Computed values

derived from the RPA on formation and cohesion (on r2SCAN's orbitals) run on langasite-type Ba₃Ga₃NbSi₂O₁₄ finished: formation energy per oxygen atom in the random phase approximation = -4.76 eV
derived from the RPA on formation and cohesion (on r2SCAN's orbitals) run on CdGeO3 ilmenite (R-3) finished: formation energy per oxygen atom in the random phase approximation = -2.79 eV
derived from the RPA on formation and cohesion (on r2SCAN's orbitals) run on dolomite-type SrSn(BO3)2 (R-3) finished: formation energy per oxygen atom in the random phase approximation = -4.46 eV
derived from the RPA on formation and cohesion (on r2SCAN's orbitals) run on Cd2Nb2O7 (Fd-3m) finished: formation energy per oxygen atom in the random phase approximation = -3.56 eV
derived from the RPA on formation and cohesion (on r2SCAN's orbitals) run on ilmenite-type ZnSiO₃ finished: formation energy per oxygen atom in the random phase approximation = -4.10 eV
derived from the RPA on formation and cohesion (on r2SCAN's orbitals) run on B-Ta₂O₅ (#15) finished: formation energy per oxygen atom in the random phase approximation = -4.20 eV
derived from the RPA on formation and cohesion (on r2SCAN's orbitals) run on Ca₂LaTaO₆ (#7) finished: formation energy per oxygen atom in the random phase approximation = -5.68 eV
derived from the RPA on formation and cohesion (on r2SCAN's orbitals) run on Ga2GeO5 (Pnnm) finished: formation energy per oxygen atom in the random phase approximation = -3.25 eV
derived from the RPA on formation and cohesion (on r2SCAN's orbitals) run on rutile SnO2 (P42/mnm) finished: formation energy per oxygen atom in the random phase approximation = -2.93 eV
derived from the RPA on formation and cohesion (on r2SCAN's orbitals) run on Ca₇Hf(BO₃)₆ (#148) finished: formation energy per oxygen atom in the random phase approximation = -5.63 eV
derived from the RPA on formation and cohesion (on r2SCAN's orbitals) run on MgSn(BO₃)₂ (#148) finished: formation energy per oxygen atom in the random phase approximation = -4.29 eV
derived from the RPA on formation and cohesion (on r2SCAN's orbitals) run on RhBO₃ (#167) finished: formation energy per oxygen atom in the random phase approximation = -2.89 eV